{"formula": "Bi1 Na6 O8 Sb1", "sg": "P2", "xc": "LAK", "remark": "doubtful: it includes the strain energy of another functional's geometry", "energy of mixing from Na3BiO4 and Na3SbO4 in the P2/c structure [meV/atom]": 0.905}